Computed values

- amorphous In-Ga-Zn-O (In:Ga:Zn = 1:2:1), O atom (bonded to 1 In and 2 Ga; 3.63 Å from the defect) at interstitial H (charge +1; as a hydroxyl; nearest metals Ga at 2.3 Å, Zn at 2.4 Å, Ga at 2.5 Å, Zn at 2.7 Å and Ga at 2.9 Å): HSE06 on r2SCAN geometries (remark: such values missed their lab check; a learned potential made the glass) C_Q (e²qQ/h) of ¹⁷O 6.98 MHz
- amorphous InGaZnO4 (cooled at 3 K/ps), O atom (bonded to 3 Ga; 3.03 Å from the defect) at an O vacancy (charge 0; the missing O was bonded to 1 In, 1 Ga and 2 Zn; nearest metals Zn at 1.7 Å, Ga at 1.8 Å, Zn at 2.3 Å, In at 2.4 Å and Zn at 2.9 Å): LAK on r2SCAN geometries (remark: such values missed their lab check; a learned potential made the glass) C_Q (e²qQ/h) of ¹⁷O 4.34 MHz
- am-In2O3, O atom (bonded to 4 In; 3.01 Å from the defect) at interstitial H (charge +1; as a hydroxyl; nearest metals In at 2.5 Å, In at 2.6 Å, In at 2.7 Å, In at 2.8 Å and In at 3.0 Å): HSE06 on r2SCAN geometries (remark: such values missed their lab check; a learned potential made the glass; the sign means little, as η is near 1) C_Q (e²qQ/h) of ¹⁷O 2.43 MHz
- amorphous In-Ga-Zn-O (In:Ga:Zn = 3:1:1), O atom (bonded to 2 In and 1 Ga; 2.68 Å from the defect) at interstitial H (charge +1; as a hydroxyl; nearest metals In at 2.5 Å, Ga at 2.6 Å, In at 2.7 Å, In at 2.7 Å and In at 2.8 Å): HSE06 on r2SCAN geometries (remark: such values missed their lab check; a learned potential made the glass) C_Q (e²qQ/h) of ¹⁷O 5.81 MHz
- amorphous In-Ga-Zn oxide (In:Ga:Zn = 1:1:2), O atom (bonded to 1 Ga and 2 Zn at 1.85 to 1.95 Å), defect-free, quenched sample 5: HSE06 on r2SCAN geometries (remark: such values missed their lab check; a learned potential made the glass) C_Q (e²qQ/h) of ¹⁷O 4.60 MHz
- amorphous In-Zn oxide (In:Zn = 1:5), O atom (bonded to 1 In and 3 Zn; 3.64 Å from the defect) at interstitial H (charge +1; as a hydroxyl; nearest metals Zn at 2.3 Å, Zn at 2.4 Å, Zn at 2.4 Å, Zn at 2.5 Å and Zn at 2.9 Å): DFT-r2SCAN (remark: such values missed their lab check; a learned potential made the glass; includes a lasting rearrangement of the glass) C_Q (e²qQ/h) of ¹⁷O 1.65 MHz, asymmetry ηQ of the quadrupole coupling tensor 0.79
- amorphous In-Ga-Zn-O (In:Ga:Zn = 2:1:3), O atom (bonded to 3 In; to 4 In without the defect; 2.39 Å from the defect) at an O vacancy (charge +2; the missing O was bonded to 2 In, 1 Ga and 1 Zn; nearest metals In at 2.4 Å, In at 2.5 Å, Zn at 2.6 Å, Ga at 2.8 Å and Zn at 2.9 Å): HSE06 on r2SCAN geometries (remark: such values missed their lab check; a learned potential made the glass) C_Q (e²qQ/h) of ¹⁷O 5.20 MHz
- amorphous In-Ga-Zn-O (In:Ga:Zn = 2:1:1), O atom (bonded to 3 In and 1 Zn at 2.01 to 2.27 Å), defect-free, quenched sample 4: r2SCAN with semicore states (remark: such values missed their lab check; a learned potential made the glass) C_Q (e²qQ/h) of ¹⁷O 1.21 MHz
- amorphous In-Ga-Zn oxide (In:Ga:Zn = 5:1:6), O atom (bonded to 2 In and 2 Zn; 3.16 Å from the defect) at an O vacancy (charge +2; the missing O was bonded to 3 In and 1 Zn; nearest metals In at 2.4 Å, In at 2.5 Å, Zn at 2.7 Å, In at 2.9 Å and Zn at 3.1 Å): LAK on r2SCAN geometries (remark: such values missed their lab check; a learned potential made the glass) C_Q (e²qQ/h) of ¹⁷O -2.93 MHz
- amorphous In-Ga-Zn oxide (In:Ga:Zn = 3:1:2), O atom (bonded to 4 In at 2.10 to 2.30 Å), defect-free, quenched sample 2: DFT-r2SCAN (remark: such values missed their lab check; a learned potential made the glass) C_Q (e²qQ/h) of ¹⁷O 1.55 MHz, asymmetry ηQ of the quadrupole coupling tensor 0.48
- amorphous In-Ga-Zn oxide (In:Ga:Zn = 2:2:1), O atom (bonded to 2 In and 1 Ga; 2.64 Å from the defect) at interstitial H (charge +1; as a hydroxyl; nearest metals Ga at 2.3 Å, Zn at 2.6 Å, Ga at 2.9 Å, In at 3.1 Å and Ga at 3.2 Å): DFT-r2SCAN (remark: such values missed their lab check; a learned potential made the glass; includes a lasting rearrangement of the glass) C_Q (e²qQ/h) of ¹⁷O 3.84 MHz, asymmetry ηQ of the quadrupole coupling tensor 0.33
- amorphous In-Ga-Zn-O (In:Ga:Zn = 3:2:1), O atom (bonded to 2 In, 1 Ga and 1 Zn; 3.76 Å from the defect) at an O vacancy holding one H (charge +1; as H on metal; the missing O was bonded to 3 In and 1 Ga; nearest metals In at 1.9 Å, In at 2.2 Å, In at 2.6 Å, Ga at 2.7 Å and In at 3.8 Å): HSE06 on r2SCAN geometries (remark: such values missed their lab check; a learned potential made the glass) C_Q (e²qQ/h) of ¹⁷O -2.55 MHz
- amorphous Ga-Zn oxide (Ga:Zn = 5:1), O atom (bonded to 3 Ga; 3.31 Å from the defect) at interstitial H (charge -1; as a hydroxyl; nearest metals Ga at 2.4 Å, Ga at 2.4 Å, Zn at 2.9 Å, Ga at 2.9 Å and Ga at 3.3 Å): DFT-r2SCAN (remark: such values missed their lab check; a learned potential made the glass; metals trap two of the electrons, and in HSE06 such forms are almost never as stable as charge +1) C_Q (e²qQ/h) of ¹⁷O 6.53 MHz, asymmetry ηQ of the quadrupole coupling tensor 0.17
- indium gallium oxide (amorphous, 3 In per 1 Ga), O atom (bonded to 4 In at 2.13 to 2.59 Å), defect-free, quenched sample 1: r2SCAN with semicore states (remark: such values missed their lab check; a learned potential made the glass) C_Q (e²qQ/h) of ¹⁷O 3.92 MHz
- amorphous In-Zn oxide (In:Zn = 1:3), O atom (bonded to 4 Zn; 2.92 Å from the defect) at interstitial H (charge -1; as H on metal; nearest metals Zn at 1.7 Å, Zn at 1.7 Å, Zn at 2.5 Å, Zn at 2.7 Å and Zn at 2.8 Å): HSE06 on r2SCAN geometries (remark: such values missed their lab check; a learned potential made the glass; usually not the lowest form at this charge) C_Q (e²qQ/h) of ¹⁷O 3.26 MHz
- amorphous In-Ga-Zn-O (In:Ga:Zn = 4:2:3), O atom (bonded to 1 In, 1 Ga and 1 Zn; to 2 In, 1 Ga and 1 Zn without the defect; 3.19 Å from the defect) at an O vacancy (charge +2; the missing O was bonded to 2 In and 2 Zn; nearest metals Zn at 2.3 Å, In at 2.5 Å, Zn at 2.6 Å, In at 3.1 Å and In at 3.3 Å): LAK on r2SCAN geometries (remark: such values missed their lab check; a learned potential made the glass) C_Q (e²qQ/h) of ¹⁷O 5.10 MHz
- amorphous In-Ga-Zn-O (In:Ga:Zn = 5:1:3), O atom (bonded to 2 In and 2 Zn; 3.01 Å from the defect) at interstitial H (charge +1; as a hydroxyl; nearest metals Zn at 2.2 Å, Ga at 2.4 Å, In at 2.5 Å, In at 2.8 Å and In at 2.9 Å): HSE06 on r2SCAN geometries (remark: such values missed their lab check; a learned potential made the glass) C_Q (e²qQ/h) of ¹⁷O 2.48 MHz